Calculated properties

Q: What does CCSD(T)//ωB97X-D3(BJ) give for the dipolar dissociation (DD) channel e⁻ + MgClBr → Br⁻ + [MgCl]⁺ + e⁻ (gas phase) (remark: not checked against measurements)?
A: The E_th (thermochemical, 0 K) is 8.55 eV.

Q: What does B2GP-PLYP-D3(BJ)//ωB97X-D3(BJ) give for the gas-phase dissociative electron attachment e⁻ + PMe2Ph → PMe2⁻ + Ph (remark: not checked against measurements)?
A: The E_th (thermochemical, 0 K) is 3.08 eV.

Q: What does CCSD(T)//ωB97X-D3(BJ) give for gas-phase negative ion formation via e⁻ + IrClBr → IrCl + Br⁻ (remark: not checked against measurements)?
A: The E_th (thermochemical, 0 K) is 0.19 eV.

Task: estimate the r²SCAN-D4//ωB97X-D3(BJ) result for the process IF2(g) + e⁻ → IF(g) + F⁺(g) + 2e⁻ (remark: not checked against measurements).
Answer: E_th (thermochemical, 0 K) 19.92 eV

Q: What does ωB97M-V//ωB97X-D3(BJ) give for the gas-phase dissociative electron attachment e⁻ + GaH2(OtBu) → GaH(OtBu) + H⁻ (remark: not checked against measurements)?
A: The E_th (thermochemical, 0 K) is 2.57 eV.

Task: estimate the PBE0-D3(BJ)//ωB97X-D3(BJ) result for the dipolar dissociation (DD) channel e⁻ + GeH(NH2) → H⁻ + [Ge(NH2)]⁺ + e⁻ (gas phase) (remark: not checked against measurements).
Answer: E_th (thermochemical, 0 K) 9.13 eV

Task: estimate the B2GP-PLYP-D3(BJ)//ωB97X-D3(BJ) result for the gas-phase dissociative ionization e⁻ + IrCp(CNMe) → IrCp⁺ + CNMe + 2 e⁻ (CNMe: methyl isocyanide) (remark: not checked against measurements; a ground state's spin is unsure).
Answer: E_th (thermochemical, 0 K) 9.45 eV

Task: estimate the ωB97M-V//ωB97X-D3(BJ) result for the gas-phase dissociative ionization e⁻ + pyrimidine → C4H3N2 (SMILES [c]1cncnc1) + H⁺ + 2 e⁻.
Answer: E_th (thermochemical, 0 K) 18.38 eV

Q: What does PBE0-D3(BJ)//ωB97X-D3(BJ) give for the gas-phase dissociative ionization e⁻ + nHexNH2 → CH3CH2CH2CH2CH2 + CH2NH2⁺ + 2 e⁻ (parent molecule: hexylamine)?
A: The E_th (thermochemical, 0 K) is 9.70 eV.

Q: What does PBE0-D3(BJ)//ωB97X-D3(BJ) give for the gas-phase dissociative electron attachment e⁻ + Ge(vinyl) → Ge + C2H3⁻ (remark: not checked against measurements; an atom's spin-orbit lowering may be too small)?
A: The E_th (thermochemical, 0 K) is 2.49 eV.

Task: estimate the ωB97M-V//ωB97X-D3(BJ) result for the gas-phase dissociative electron attachment e⁻ + SnMe2(vinyl) → SnMe2⁻ + C2H3 (remark: not checked against measurements).
Answer: E_th (thermochemical, 0 K) 1.30 eV

Q: What does B2GP-PLYP-D3(BJ)//ωB97X-D3(BJ) give for the gas-phase dissociative ionization e⁻ + GaH2(NH3) → GaH2⁺ + NH3 + 2 e⁻ (remark: not checked against measurements)?
A: The E_th (thermochemical, 0 K) is 7.65 eV.

Q: What does r²SCAN-D4//ωB97X-D3(BJ) give for the process PCl3(g) + e⁻ → PCl2(g) + Cl⁺(g) + 2e⁻ (remark: not checked against measurements)?
A: The E_th (thermochemical, 0 K) is 16.26 eV.

Q: What does PBE0-D3(BJ)//ωB97X-D3(BJ) give for the gas-phase dissociative electron attachment e⁻ + AlH(NHtBu) → AlH + NHtBu⁻ (remark: not checked against measurements)?
A: The E_th (thermochemical, 0 K) is 2.25 eV.

Q: What does r²SCAN-D4//ωB97X-D3(BJ) give for the gas-phase dissociative ionization e⁻ + Mo(NtBu)2Br → Mo(NtBu)2⁺ + Br + 2 e⁻ (remark: not checked against measurements)?
A: The E_th (thermochemical, 0 K) is 10.37 eV.

Task: estimate the r²SCAN-D4//ωB97X-D3(BJ) result for the gas-phase DEA pathway from Co(SiCl3)(CO)4 to the fragment anion SiCl3⁻ and its neutral counterpart Co(CO)4 (remark: not checked against measurements; the double hybrid and the other functionals disagree).
Answer: E_th (thermochemical, 0 K) -0.10 eV

Q: What does CCSD(T)//ωB97X-D3(BJ) give for dissociative ionization of gas-phase CF3I by electron impact to give CF3⁺ + I + 2e⁻?
A: The E_th (thermochemical, 0 K) is 11.28 eV.

Task: estimate the PBE0-D3(BJ)//ωB97X-D3(BJ) result for the gas-phase ion-pair formation e⁻ + PtMe2 → PtMe⁻ + CH3⁺ + e⁻ (remark: not checked against measurements).
Answer: E_th (thermochemical, 0 K) 11.27 eV

Q: What does B2GP-PLYP-D3(BJ)//ωB97X-D3(BJ) give for the gas-phase dissociative ionization e⁻ + Rh(EtCp)(CO)2 → Rh(CO)2⁺ + EtCp + 2 e⁻ (remark: not checked against measurements; a ground state's spin is unsure)?
A: The E_th (thermochemical, 0 K) is 12.11 eV.

Q: What does ωB97M-V//ωB97X-D3(BJ) give for the process e⁻ + SnF(OH)2 → SnF(OH)⁻ + OH (DEA, gas phase) (remark: not checked against measurements)?
A: The E_th (thermochemical, 0 K) is 0.89 eV.

Q: What does ωB97M-V//ωB97X-D3(BJ) give for the gas-phase dissociative electron attachment e⁻ + BCl3(NMe3) → BCl2(NMe3) + Cl⁻ (remark: not checked against measurements)?
A: The E_th (thermochemical, 0 K) is 1.49 eV.

Q: What does ωB97M-V//ωB97X-D3(BJ) give for the dipolar dissociation (DD) channel e⁻ + GeHF2Cl → Cl⁻ + [GeHF2]⁺ + e⁻ (gas phase) (remark: not checked against measurements)?
A: The E_th (thermochemical, 0 K) is 9.46 eV.

Task: estimate the PBE0-D3(BJ)//ωB97X-D3(BJ) result for the gas-phase dissociative ionization e⁻ + AlMeI → AlI + CH3⁺ + 2 e⁻ (remark: not checked against measurements).
Answer: E_th (thermochemical, 0 K) 11.62 eV

Q: What does ωB97M-V//ωB97X-D3(BJ) give for the dipolar dissociation (DD) channel e⁻ + GeH(OH) → H⁻ + [Ge(OH)]⁺ + e⁻ (gas phase) (remark: not checked against measurements)?
A: The E_th (thermochemical, 0 K) is 8.86 eV.

Q: What does ωB97M-V//ωB97X-D3(BJ) give for the process CF3CH2I(g) + e⁻ → CH2ICF2(g) + F⁺(g) + 2e⁻ (parent molecule: 1,1,1-trifluoro-2-iodoethane)?
A: The E_th (thermochemical, 0 K) is 22.66 eV.

Task: estimate the r²SCAN-D4//ωB97X-D3(BJ) result for the ionizing electron–Ir(NH3) collision yielding NH3⁺ + Ir + 2e in the gas phase (remark: not checked against measurements).
Answer: E_th (thermochemical, 0 K) 10.96 eV

Q: What does ωB97M-V//ωB97X-D3(BJ) give for the gas-phase ion-pair formation e⁻ + SbH2(NMe2) → SbH2⁻ + NMe2⁺ + e⁻ (remark: not checked against measurements; a ground state's spin is unsure; the ion is taken intact, though it has a lower isomer)?
A: The E_th (thermochemical, 0 K) is 9.51 eV.

Q: What does ωB97M-V//ωB97X-D3(BJ) give for the polar dissociation of an isolated InH(OH2) molecule to InH⁻ and H2O⁺ by electron impact (remark: not checked against measurements)?
A: The E_th (thermochemical, 0 K) is 12.48 eV.

Task: estimate the PBE0-D3(BJ)//ωB97X-D3(BJ) result for the gas-phase dissociative electron attachment e⁻ + RuF2(CO) → RuF(CO) + F⁻ (remark: not checked against measurements).
Answer: E_th (thermochemical, 0 K) 0.96 eV

Task: estimate the ωB97M-V//ωB97X-D3(BJ) result for the gas-phase dissociative ionization e⁻ + PMe2Ph → PMePh + CH3⁺ + 2 e⁻ (remark: not checked against measurements).
Answer: E_th (thermochemical, 0 K) 12.73 eV

Task: estimate the PBE0-D3(BJ)//ωB97X-D3(BJ) result for the process ZrOCl2(g) + e⁻ → ZrOCl(g) + Cl⁺(g) + 2e⁻ (remark: not checked against measurements).
Answer: E_th (thermochemical, 0 K) 17.97 eV

Q: What does r²SCAN-D4//ωB97X-D3(BJ) give for the gas-phase ion-pair formation e⁻ + IrCp(N2) → IrCp⁻ + N2⁺ + e⁻ (remark: not checked against measurements)?
A: The E_th (thermochemical, 0 K) is 16.21 eV.